Computed values

Within PET-OMat-S (machine-learned potential), tetragonal KMgP in #129 is found to have a formation enthalpy of -0.66 eV/atom.

trigonal MgB2I8 in #164 was studied in DFT (LDA) (remark: doubtful: it includes the strain energy of another functional's geometry), where its formation enthalpy equals -0.45 eV/atom.

Within PET-OMat-S (machine-learned potential), rhombohedral In4AuSb5 in #160 is found to have a formation enthalpy of -0.05 eV/atom.

Within DFT (r2SCAN), monoclinic Ga4Al2N3Sb3 in #8 is found to have a formation enthalpy of -0.22 eV/atom.

monoclinic HfSnO4 in #11 (ordered P21/m structure with 40% unlike-atom pairs) was studied in DFT (LDA), where its formation enthalpy equals -2.95 eV/atom.

orthorhombic MnTiO2Br2 in #25 was studied in rev-vdW-DF2, where its formation enthalpy equals -1.97 eV/atom.

A nanosheet of Pt3SSe2Te3 was studied in rev-vdW-DF2, where its formation enthalpy equals -0.29 eV/atom.

Within WC, orthorhombic Cr3C in #62 (remark: doubtful: it includes the strain energy of another functional's geometry) is found to have a formation enthalpy of -0.15 eV/atom.

Within MS2, orthorhombic Pd2InGe in #31 (remark: doubtful: it includes the strain energy of another functional's geometry) is found to have a formation enthalpy of -0.52 eV/atom.

monoclinic Zn6GaAl3O12 in #8 was studied in DFT (r2SCAN), where its formation enthalpy equals -2.21 eV/atom.

Within MACE-MPA-0+D3(BJ) (machine-learned potential), monoclinic InGa2AlO6 in #8 is found to have a formation enthalpy of -2.17 eV/atom.

hexagonal Eu2AgCuSb2 in #187 was studied in DFT (PBEsol), where its formation enthalpy equals -0.74 eV/atom.